compound  space group  case  functional  ionization energy [eV]
C₈H₁₈Cu₃N₁₂O₆S₂ (101̄)  P1̄, No. 2  outermost layer N, subsurface CuHO, from the bulk band edges  r2SCAN+rVV10  6.0
CdGa₄Sb₄Se (112̄0)  R3m, No. 160  outermost layer CdGa₄Sb₄Se, subsurface CdGa₄Sb₄Se, from the bulk band edges  r2SCAN+rVV10  4.7
BaGe2F6  C2/c  (110) surface, ending in F over Ba, from the bulk band edges  HSE06  6.5
BaCu2GeS4  P3121  (10-10) surface, ending in S over Ge, from the bulk band edges  r2SCAN  4.8
Ba₂Sc₂O₅ (110)  C2/c, No. 15  outermost layer half a plane of O, subsurface O and Ba, from the bulk band edges  HSE06  5.7
Ta₂VF₁₂ (010)  P1̄, No. 2  outermost layer half a plane of F, subsurface Ta, half a plane of F and V, from the bulk band edges  HSE06  6.8
Cu₂BeSiSe₄ (101)  I4̄2m, No. 121  outermost layer half a plane of Be, subsurface Se, from the bulk band edges  HSE06  5.8
BaCuV₂O₇ (100)  Pnma, No. 62  outermost layer O, subsurface O and V, from the bulk band edges  r2SCAN  8.3
rock-salt LaN  Fm-3m  (311) surface, ending in half a plane of La over N, from the bulk band edges  HSE06  2.5
Cs₃AlTe₃ (010)  P2₁/c, No. 14  outermost layer Cs, subsurface Te, from the bulk band edges  HSE06  4.4
CuNb₃O₈ (001)  P2₁/c, No. 14  outermost layer O, subsurface O, from the bulk band edges  r2SCAN  6.6
CuSnIrS₄ (100)  Imma, No. 74  outermost layer half a plane of Sn, subsurface S, from the bulk band edges  r2SCAN  5.2